First-principles data

At the optB88-vdW//r2SCAN+rVV10 level, the reaction [C4H9S]* + LaCp3 → C5H5* + [C4H9S]La(C5H5)2* (LaCp3 = tris(cyclopentadienyl)lanthanum) at a full inhibitor layer of butanethiol (bound by BuSH + OH* → C4H9S* + H2O; 3.3 per nm²) on a-HfO2 (6.7 OH/nm²) (slab cell with a surface area of 1.19 nm²) (remark: not checked against measurements; one patch of a glass that a learned potential made) shows an energy of the separated products relative to the separated reactants of 1.78 eV.
According to rev-vdW-DF2//r2SCAN+rVV10, the reaction O-H* + Co(iPr-amd)2 → O-Co(iPr-amd)* + HiPr-amd (Co(iPr-amd)2 = bis(N,N'-diisopropylacetamidinato)cobalt) at a full inhibitor layer of (dimethylamino)trimethylsilane (bound by SiMe3(NMe2) + H* → SiC3H9* + C2H7N; 0.7 per nm²) on SiOCH, modeled as methylated amorphous SiO2 with 2.8 Si-CH3 and 1.4 OH per nm² (slab cell with a surface area of 1.45 nm²) (remark: not checked against measurements; its electronic state is in doubt; one patch of a glass that a learned potential made; the slab may have a lower form) has a reaction energy from the separated reactants to the adsorbed products of -0.78 eV.
At the optB88-vdW//r2SCAN+rVV10 level, the reaction Cu(hfac)2 → Cu(hfac)* + hfac* (Cu(hfac)2 = bis(hexafluoroacetylacetonato)copper) on bare Ru(0001) slab (slab cell with a surface area of 1.57 nm²) (remark: not checked against measurements) shows a reaction energy from the separated reactants to the adsorbed products of -4.06 eV.
According to r2SCAN+rVV10, the reaction Hf(NMe2)4 → Hf(NMe2)3* + NMe2* (Hf(NMe2)4 = tetrakis(dimethylamido)hafnium) at a full inhibitor layer of 1,3-diisopropylimidazol-2-ylidene (bound by IiPr → IiPr*; 1.3 per nm²) on bare Cu(111) slab (slab cell with a surface area of 1.48 nm²) (remark: not checked against measurements; the inhibitors move aside, over an unknown barrier) has a reaction energy from the separated reactants to the adsorbed products of 0.62 eV.